RPBE run on a single Hf adatom at an A step (with a square microfacet) of Rh(111) (remark: the same calculation in r2SCAN+rVV10 missed its lab check on barriers) finished: upper-terrace surface diffusion activation energy, hop mechanism = 0.293 eV, diffusion barrier for hopping along the lower step edge = 0.434 eV, descent saddle-point energy for the hop mechanism, relative to the upper-edge adsorption site = 0.906 eV, Schwoebel barrier for hopping over the step edge (descent saddle less terrace saddle) = 0.895 eV, push-out barrier for step descent, from the upper edge = 0.320 eV, additional step-edge barrier for exchange descent, taken as descent saddle energy minus terrace saddle energy = 0.309 eV
r²SCAN+rVV10 run on one adsorbed indium atom at a step with a triangular microfacet (B type) on the (111) surface of palladium (remark: this method missed its lab check on barriers; the slab's magnetism may be an artefact) finished: upper-terrace surface diffusion activation energy, hop mechanism = 0.105 eV, diffusion barrier for hopping along the lower step edge = 0.372 eV, descent saddle-point energy for the hop mechanism, relative to the upper-edge adsorption site = 0.429 eV, Schwoebel barrier for hopping over the step edge (descent saddle less terrace saddle) = 0.392 eV, push-out barrier for step descent, from the upper edge = 0.319 eV, additional step-edge barrier for exchange descent, taken as descent saddle energy minus terrace saddle energy = 0.282 eV
RPBE run on one adsorbed antimony atom at a step with a triangular microfacet (B type) on the (0001) surface of ruthenium (remark: the same calculation in r2SCAN+rVV10 missed its lab check on barriers) finished: upper-terrace surface diffusion activation energy, hop mechanism = 0.214 eV, diffusion barrier for hopping along the lower step edge = 0.449 eV, descent saddle-point energy for the hop mechanism, relative to the upper-edge adsorption site = 0.609 eV, Schwoebel barrier for hopping over the step edge (descent saddle less terrace saddle) = 0.437 eV, push-out barrier for step descent, from the upper edge = 0.928 eV, additional step-edge barrier for exchange descent, taken as descent saddle energy minus terrace saddle energy = 0.756 eV
RPBE run on a single Cu adatom at an A step (with a square microfacet) of Mg(0001) (remark: the same calculation in r2SCAN+rVV10 missed its lab check on barriers; the adatom is metastable, as it's lower once it enters or rearranges the surface) finished: upper-terrace surface diffusion activation energy, hop mechanism = 0.022 eV, diffusion barrier for hopping along the lower step edge = 0.451 eV, descent saddle-point energy for the hop mechanism, relative to the upper-edge adsorption site = 0.209 eV, Schwoebel barrier for hopping over the step edge (descent saddle less terrace saddle) = 0.098 eV, push-out barrier for step descent, from the upper edge = 0.014 eV, additional step-edge barrier for exchange descent, taken as descent saddle energy minus terrace saddle energy = -0.097 eV
RPBE run on a single Pd adatom at an A step (with a square microfacet) of Ti(0001) (remark: the same calculation in r2SCAN+rVV10 missed its lab check on barriers) finished: upper-terrace surface diffusion activation energy, hop mechanism = 0.188 eV, diffusion barrier for hopping along the lower step edge = 0.256 eV, descent saddle-point energy for the hop mechanism, relative to the upper-edge adsorption site = 1.021 eV, Schwoebel barrier for hopping over the step edge (descent saddle less terrace saddle) = 0.817 eV, push-out barrier for step descent, from the upper edge = 0.632 eV, additional step-edge barrier for exchange descent, taken as descent saddle energy minus terrace saddle energy = 0.429 eV
GGA-PBEsol run on isolated Pt adatom at a close-packed step edge of Ir(100) (remark: the same calculation in r2SCAN+rVV10 missed its lab check on barriers) finished: upper-terrace surface diffusion activation energy, hop mechanism = 1.064 eV, diffusion barrier for hopping along the lower step edge = 0.813 eV, descent saddle-point energy for the hop mechanism, relative to the upper-edge adsorption site = 1.283 eV, Schwoebel barrier for hopping over the step edge (descent saddle less terrace saddle) = 0.138 eV, push-out barrier for step descent, from the upper edge = 1.691 eV, additional step-edge barrier for exchange descent, taken as descent saddle energy minus terrace saddle energy = 0.546 eV
RPBE run on one adsorbed zinc atom at a step with a triangular microfacet (B type) on the (0001) surface of hafnium (remark: the same calculation in r2SCAN+rVV10 missed its lab check on barriers) finished: upper-terrace surface diffusion activation energy, hop mechanism = 0.192 eV, push-out barrier for step descent, from the upper edge = 0.738 eV, additional step-edge barrier for exchange descent, taken as descent saddle energy minus terrace saddle energy = 0.588 eV
GGA-PBEsol run on a single Zr adatom at a B step (with a triangular microfacet) of Zn(0001) (remark: the same calculation in r2SCAN+rVV10 missed its lab check on barriers; probably depends on the cell's size) finished: upper-terrace surface diffusion activation energy, hop mechanism = 0.920 eV
RPBE run on a single Os adatom at a B step (with a triangular microfacet) of Os(0001) (remark: the same calculation in r2SCAN+rVV10 missed its lab check on barriers) finished: upper-terrace surface diffusion activation energy, hop mechanism = 0.811 eV, diffusion barrier for hopping along the lower step edge = 0.936 eV, descent saddle-point energy for the hop mechanism, relative to the upper-edge adsorption site = 0.576 eV, Schwoebel barrier for hopping over the step edge (descent saddle less terrace saddle) = -0.096 eV, push-out barrier for step descent, from the upper edge = 0.932 eV, additional step-edge barrier for exchange descent, taken as descent saddle energy minus terrace saddle energy = 0.260 eV